Simulation summary

Compound, Symmetry, Case, Theory, Result
BaNi4TlAs4, Cmmm, -, r2SCAN, net moment 0.00 μB/atom
Sc3PtGe3, C2/m, (20-1) surface, r2SCAN, surface energy 1.07 J/m2
Ta4NiAl intermetallic, #125, "(102) slab, spin-unpolarized", r2SCAN, surface energy 2.86 J/m2
Sr15NiGe16O48, Imm2, -, r2SCANh, theoretical band gap 2.11 eV